Simulation summary

cubic ordered Mg₀.₂₅Hg₀.₇₅S (space group P4̄3m) | LDA | bulk modulus 67 GPa
Ti2FeAuCo2Al2 (space group P-4m2) | PBEsol (remark: not the ground state) | bulk modulus 185 GPa
monoclinic Ga₂SSeTe (space group Cm) | HSE06 | bulk modulus 28 GPa
tetragonal TiNbSb (space group I4/mmm) | PBEsol | bulk modulus 133 GPa
PbHg4S3Se2 (space group C2/m) | PET-OMAD-S (machine-learned potential) | bulk modulus 68 GPa
Ba4Al6O12Te (space group I-43m) | MACE-MPA-0 (machine-learned potential) | bulk modulus 82 GPa
hexagonal HfCr₆P₄ (space group P6̄m2) | MACE-MPA-0 (machine-learned potential) | bulk modulus 173 GPa
cubic Ba₂MgRhO₆ (space group Fm3̄m) | SevenNet-l3i5 (machine-learned potential) (remark: not the ground state) | bulk modulus 119 GPa
tetragonal Hf₅WZn₂ (space group I4/mmm) | HSE06 (remark: doubtful: the cell is unstable against strain in DFT) | bulk modulus 127 GPa
Cu2GeTe3 (space group Cm), Cm order | MACE-MPA-0 (machine-learned potential) | bulk modulus 42 GPa
9R-BaSiO₃ | rigid-ion Morse (force field) | bulk modulus 140 GPa
trigonal CaScZn₂Ge₂ (space group P3̄m1) | MACE-MPA-0 (machine-learned potential) | bulk modulus 62 GPa
hexagonal Ta₆FeP₂ (space group P6̄2m) | r²SCAN | bulk modulus 234 GPa
monoclinic CdAlInS₂Te₂ (space group C2) | PET-OMat-S (machine-learned potential) | bulk modulus 28 GPa
tetragonal LaCu₂Ga₂ (space group P4/nmm), on the lattice of LaIr2Ga2 | PET-OMat-S (machine-learned potential) | bulk modulus 70 GPa
InBAsSb (space group P4/mmm) | r²SCAN | bulk modulus 76 GPa